Compound & System & Functional & Remark & Result \\
\hline
aqueous-phase scission of the tungsten–oxygen bond in WO2(OH)-OWO2OH (a molecular model for WO3) by HF & 2 further explicit waters, etchant at 1 mol/L, a path on which the metal first binds the new group & PBE0-D3(BJ)/SMD//B3LYP-D4 & this method missed its lab check; includes the metal's uptake of water; the metal may hold too few waters; forms with a further bridge, which can be much lower, were left out & Gibbs free energy of the reactant complex relative to the separated reactants at 25 °C -3.6 kJ/mol; free energy of TS1 (W–F formation with H transfer) relative to the isolated reactants at 25 °C 6.9 kJ/mol; relative free energy ΔG of IM1 at 25 °C (bond still intact, new ligand other than water at the metal centre, separated reactants taken as zero) -33.5 kJ/mol; Gibbs energy ΔG at 25 °C of transition state 2 (2 hydrogen transfers) referenced to infinitely separated reactants 9.3 kJ/mol; ΔG(IM2) relative to isolated reactants (bond unbroken, new metal-bound group other than H₂O, T = 25 °C) -11.9 kJ/mol; free energy of the product complex with respect to the isolated reactants at 25 °C -14.7 kJ/mol \\
OH⁻ attack on an AlCl2(H2O)-NHAl(OH)2(H2O) cluster representing AlN with Al–N bond rupture in aqueous medium & 3 further explicit waters, etchant at 1 mol/L, hydrolysis & ωB97M-V/SMD//B3LYP-D4 & this method missed its lab check; includes the metal's uptake of water; the metal may hold too few waters; forms with a further bridge, which can be much lower, were left out & Gibbs free energy of the reactant complex relative to the separated reactants at 25 °C -59.2 kJ/mol; free energy change from the separate reactants to the Al-N bond-breaking transition state at 25 °C -20.5 kJ/mol; free energy of the product complex with respect to the isolated reactants at 25 °C -109.3 kJ/mol \\